{"compound": "EuAgAl₃", "space_group": "I4mm, No. 107", "method": "DFT (PBEsol)", "remark": "without LO-TO splitting", "top optical phonon [cm-1]": 339}
{"compound": "Fe₄CoPd₂Ni", "space_group": "P4/mmm, No. 123", "method": "MACE-MPA-0 (machine-learned potential)", "remark": "without LO-TO splitting", "top optical phonon [cm-1]": 217}
{"compound": "Pb₆Se₅", "space_group": "C2/m, No. 12", "method": "MACE-MPA-0 (machine-learned potential)", "remark": "without LO-TO splitting", "top optical phonon [cm-1]": 134}
{"compound": "WCrMn", "space_group": "Imma, No. 74", "method": "PET-OMat-S (machine-learned potential)", "remark": "without LO-TO splitting", "top optical phonon [cm-1]": 370}